First-principles data

We ran HSE06 on orthorhombic iron disilicide [Cmce, no. 64] and found that its computed band-gap energy is 1.60 eV. Experiment gives it a band gap of 0.85 eV (β, direct, approximate).
We ran HSE06 on Li3CaCuN2 [Imma] and found that its computed band-gap energy is 1.13 eV.
When anti-Ruddlesden-Popper Sr4P2O [I4/mmm] is calculated with G0W0@HSE06, the smallest direct quasiparticle gap from G0W0 on top of HSE06 is 2.63 eV and the minimum direct gap minus fundamental gap (G0W0 on HSE06) is 0.06 eV.
We ran r2SCAN+rVV10 on orthorhombic aluminium hydroxide [P2₁2₁2₁, no. 19] and found that its G-modulus is 97 GPa and its Young's modulus is 222 GPa.
We ran G0W0 with the Bethe-Salpeter equation (from r2SCAN) on orthorhombic CaGe₂O₅ and found that its computed G0W0+BSE optical gap is 5.40 eV, its lowest direct exciton energy (G0W0+BSE) is 5.40 eV and its computed exciton binding energy included in the optical gap is 0.32 eV.
We ran r2SCAN+rVV10 on a (211)-oriented L21 TmPd₂Sn surface and found that its WF is 3.82 eV.
When monoclinic Ge₄Te₃S [Pc, no. 7] is calculated with r2SCAN+rVV10, the magnetic moment is 0.00 μ_B/atom.
When a (101̄4)-oriented rhombohedral Ho₂Th surface [R3̄m, no. 166] is calculated with r2SCAN, the surface energy γ is 1.08 J/m².
We ran r2SCAN on tetragonal NdCdIn₂ [P4/mmm, no. 123] (remark: 4f moments left out) and found that its magnetic moment is 0.00 μ_B/atom.
We ran r2SCAN+rVV10 on half-Heusler LiMgSb [F4̄3m, no. 216] and found that its volume per atom is 23.9 Å3/atom.
When the (100) surface of Si2(CN2)N2 [Aea2] is calculated with r2SCAN+rVV10, the surface energy γ is 1.50 J/m².
When monoclinic Mg₂Si₅N₈ [Cc, no. 9] is calculated with diffusion Monte Carlo on cohesion (with LDA's fixed nodes, against r2SCAN), the change in cohesive energy on going from DFT to diffusion QMC is 0.07 eV atom⁻¹.
We ran r2SCAN on NdAu3In3 [Pmmn] and found that its density ρ is 11.30 g/cc, its E_hull (compound itself excluded from the hull) is 16 meV atom⁻¹ and its N(EF) is 0.37 per eV per atom.
When orthorhombic SmPtGe₂ [Immm, no. 71] is calculated with r2SCAN, the enthalpy of formation is -0.97 eV atom⁻¹.
When Ca2CoRu3Ge4 [P-4m2] is calculated with r2SCAN, the magnetic moment is 0.00 μ_B/atom.
When cubic sodium hexafluoroantimonate [Fm3̄m, no. 225] is calculated with r2SCAN, the enthalpy of formation is -2.72 eV atom⁻¹. In experiments on NaSbF6 (Fm-3m), the formation enthalpy is -2060 kJ/mol, or -2.669 eV/atom (298 K).